Simulation summary

monoclinic gallium(III) oxide, S replacing O complexed with Li replacing Ga, charge -1, spin 1/2, on the Ga site with 4 O at a mean 1.84 Å and the O site with 3 Ga at a mean 1.91 Å, about Cs symmetry, nucleus: Li with 3 O at 1.82 to 1.83 Å and 1 S at 2.37 Å, part of the defect, 2.37 Å from the atom with the most spin / HSE06 (remark: this charge is never the stable one) / isotropic HFCC of ⁷Li -2.12 MHz / anisotropic ⁷Li hyperfine constant b (A∥ = a + 2b) 1.69 MHz / ⁷Li quadrupolar coupling constant C_Q -0.38 MHz / quadrupole asymmetry parameter 0.20 / spin-up minus spin-down electron count in the atom's Voronoi cell 0.009 electrons
wurtzite zinc oxide, Li in an interstitial position complexed with N replacing O, charge +1, spin 1/2, about Cs symmetry, nucleus: Li with 3 O at 1.92 to 1.94 Å and 6 Zn at 2.38 to 2.48 Å, part of the defect, 2.45 Å from the atom with the most spin / r2SCAN on HSE06 geometries / isotropic HFCC of ⁷Li -2.13 MHz / anisotropic ⁷Li hyperfine constant b (A∥ = a + 2b) 1.31 MHz / ⁷Li quadrupolar coupling constant C_Q -0.17 MHz / spin-up minus spin-down electron count in the atom's Voronoi cell -0.001 electrons
wurtzite gallium nitride, P replacing N complexed with Li replacing Ga, charge -1, spin 1/2, about C3v symmetry, nucleus: Li with 3 N at 1.95 to 1.96 Å, 1 P at 2.37 Å and 3 Ga at 2.69 Å, part of the defect, 2.37 Å from the atom with the most spin / DD-PBE0 on HSE06 geometries / isotropic HFCC of ⁷Li -3.45 MHz / anisotropic ⁷Li hyperfine constant b (A∥ = a + 2b) 2.20 MHz / ⁷Li quadrupolar coupling constant C_Q -0.38 MHz / spin-up minus spin-down electron count in the atom's Voronoi cell 0.042 electrons
m-hafnia, Li in an interstitial position complexed with C replacing O, charge 0, spin 1/2, on the O site with 4 Hf at a mean 2.20 Å, about C1 symmetry, nucleus: Li with 4 O at 1.83 to 2.16 Å, 1 C at 2.09 Å and 2 Hf at 2.44 to 2.55 Å, part of the defect, 2.09 Å from the atom with the most spin / DD-PBE0 on HSE06 geometries / isotropic HFCC of ⁷Li -3.86 MHz / anisotropic ⁷Li hyperfine constant b (A∥ = a + 2b) 1.71 MHz / ⁷Li quadrupolar coupling constant C_Q 0.16 MHz / spin-up minus spin-down electron count in the atom's Voronoi cell -0.001 electrons